Task: estimate the DFT-r2SCAN result for Y2AuMg (space group Fm-3m).
Answer: average volume per atom 25 Å3/atom

Task: estimate the DFT-HSE06 result for monoclinic CrN₅Ti₂Zr₂ (space group Cm, monoclinic) (FM configuration).
Answer: maximum atom-resolved spin moment 2.284 Bohr magnetons